{"compound": "CrMo₂W", "space_group": "P4mm", "system": "(1 1 0) slab, 8.7 Å film", "method": "DFT-PBEsol", "density of states within about 0.2 eV of the Fermi level [states/eV per atom]": 0.911}
{"compound": "α-tin", "space_group": "Fd-3m", "method": "SG4", "density of states within about 0.4 eV of the Fermi level [states/eV per atom]": 0.092}
{"compound": "ClGdO₃Se", "space_group": "Pnma", "system": "(0 1 0) slab, 10.5 Å film", "method": "DFT-r2SCAN", "theoretical band gap [eV]": 4.25}
{"compound": "Ti2PtAl3", "space_group": "P63/mmc", "system": "neutral Ti-on-Al antisite, 36-atom cell, from the pure elements", "method": "SevenNet-l3i5 (machine-learned potential)", "defect formation energy [eV]": 0.59}
{"compound": "BaIrO₆Pd", "space_group": "P312", "method": "DFT-HSE06", "remark": "doubtful", "theoretical band gap [eV]": 1.47}
{"compound": "Co₂Hf₃Zn₃", "space_group": "P31m", "system": "neutral zinc-site vacancy, 24-atom cell, from the pure elements", "method": "DFT-r2SCAN", "defect formation energy [eV]": 1.76}
{"compound": "CuNi₂Ti", "space_group": "P4/mmm", "system": "(1 1 0) slab, 8.6 Å film", "method": "DFT-PBEsol", "surface energy [J/m2]": 1.86}
{"compound": "Al₃Cu₃Ni₂", "space_group": "P-62m", "system": "neutral carbon in an interstitial position, 24-atom cell, from the pure elements", "method": "DFT (LDA)", "remark": "doubtful: it includes the strain energy of another functional's geometry", "defect formation energy [eV]": 1.99}
{"compound": "Al₉Ni₂", "space_group": "P2₁/c", "system": "substitutional mercury impurity at the aluminum site (site 5 of 5), 1 in 36", "method": "DFT (LDA)", "density of states within about 0.4 eV of the Fermi level [states/eV per atom]": 0.323}
{"compound": "SnHg3Se4", "space_group": "I-42m", "system": "(100) surface, 9.4 Å film", "method": "DFT-PBEsol", "work function [eV]": 4.33}
{"compound": "AuNb₂V", "space_group": "P4/mmm", "method": "WC", "density of states within about 0.4 eV of the Fermi level [states/eV per atom]": 0.962}
{"compound": "ordered GaSe₀.₅S₀.₅", "space_group": "Cm", "system": "freestanding sheet, 1 layer", "method": "PBEsol+D3(BJ)", "remark": "doubtful", "electron affinity [eV]": 3.71}
{"compound": "Hf4NbC2N3", "space_group": "Cm", "method": "r²SCAN+D3(BJ)", "density of states within about 0.2 eV of the Fermi level [states/eV per atom]": 0.271}
{"compound": "Al₂GeMgO₆", "space_group": "C2/c", "system": "(1 1 0) slab, 12.5 Å film", "method": "DFT-HSE06", "electron affinity [eV]": 3.93}
{"compound": "ZrAu3", "space_group": "Pmmn", "system": "(100) surface, 4.8 Å film", "method": "DFT-r2SCAN", "mean distance to the nearest neighbour [Å]": 2.785, "distance between the film's outermost nuclei [Å]": 3.091, "shortest distance between two atoms [Å]": 2.726}
{"compound": "EuKNaNbO₅", "space_group": "P4/nmm", "method": "DFT-HSE06", "remark": "doubtful", "theoretical widest gap near the Fermi level [eV]": 3.567}
{"compound": "FeMn₅", "system": "(010) slab, about 11 Å thick", "method": "HISS", "remark": "doubtful: the run may have ended in a false, metastable or unconverged electronic or spin state", "net moment [μB/atom]": 2.77}
{"compound": "InN", "space_group": "F-43m", "system": "Na substituting for In, 1 in 16", "method": "DFT-r2SCAN", "lattice constant a [Å]": 5.015, "mean distance from the doped site to its 4 nearest neighbours [Å]": 2.356, "change in volume per atom [%]": 0.938}
{"compound": "Al₂InS₈Sr₂V", "space_group": "P-42m", "method": "DFT-HSE06", "bulk modulus [GPa]": 35}
{"compound": "As₃Ga₄In₂P₃", "space_group": "P1", "system": "neutral arsenic-on-indium antisite defect (next to 2 As and 2 P), 24-atom cell, from the pure elements", "method": "DFT-r2SCAN", "defect formation energy [eV]": 1.90}
{"compound": "Y3Zn2Al7", "space_group": "R-3m", "system": "neutral Zn-on-Al antisite (6-fold site), 48-atom cell, from the pure elements", "method": "DFT-PBEsol", "defect formation energy [eV]": -0.04}
{"compound": "ordered Cd₀.₈Hg₀.₂S₀.₈Te₀.₂", "space_group": "Cm", "method": "DFT-HSE06", "theoretical widest gap near the Fermi level [eV]": 0.968, "theoretical gap between filled and empty levels [eV]": 0.968}
{"compound": "Cu2AgTaSSe3", "space_group": "Cm", "method": "PET-OMat-S+D3(BJ) (machine-learned potential)", "bulk modulus [GPa]": 35}
{"compound": "CuIn₂", "space_group": "Fm-3m", "method": "DFT-r2SCAN", "lattice constant a [Å]": 6.295, "density [g/cm³]": 7.805, "mean distance to the nearest neighbour [Å]": 2.726, "mean distance from Cu to its 8 nearest neighbours [Å]": 2.726}
{"compound": "Cu₄Ni", "space_group": "I4/m", "system": "(1 1 0) slab, 7.9 Å film", "method": "DFT-HSE06", "work function [eV]": 4.28}
{"compound": "CuI (copper iodide)", "system": "neutral iodine-on-copper antisite defect in a sheet, 36-atom cell", "method": "r²SCAN+D3(BJ)-ATM", "remark": "doubtful: a label or description may not fit the structure that was computed", "work function [eV]": 5.07}
{"compound": "TaSn4S6Se4", "space_group": "P3m1", "system": "Bi substituting for Sn (site 2 of 4), 1 in 12", "method": "r²SCAN+D3(BJ)", "lattice constant a [Å]": 3.680, "lattice constant c [Å]": 30.30, "mean distance from the doped site to its 6 nearest neighbours [Å]": 2.719, "change in volume per atom [%]": 0.792}
{"compound": "ordered Cd₀.₅Hg₀.₅Se₀.₅Te₀.₅", "space_group": "P3m1", "system": "substitutional phosphorus impurity at the selenium site (site 1 of 3), 1 in 9", "method": "WC", "remark": "doubtful: it includes the strain energy of another functional's geometry", "substitution energy [eV]": 1.31}
{"compound": "ZrTiTa2N4", "space_group": "Pmm2", "system": "neutral N vacancy (next to 3 Ta, 1 Ti and 2 Zr), 32-atom cell", "method": "DFT-r2SCAN", "mean outward shift of the defect site's first shell of neighbours [Å]": 0.009, "largest shift of a host atom [Å]": 0.072}
{"compound": "Ga₃Pt₂Sc₃", "space_group": "P-62m", "method": "HSE12", "theoretical band gap [eV]": 0.00}
{"compound": "BaZnAlSi2", "space_group": "I-4m2", "system": "Co substituting for Si, 10% Co", "method": "OFR2", "density of states within about 0.4 eV of the Fermi level [states/eV per atom]": 0.329}
{"compound": "RuNi4", "space_group": "I4/m", "method": "DFT-r2SCAN", "volume [Å³/atom]": 11.0}